Calculated properties

When LaPdAgSn2 [P4/nmm] is calculated with rMS-RPBEl, the electronic density of states near the Fermi level (within about 0.2 eV) is 0.416 states/eV per atom.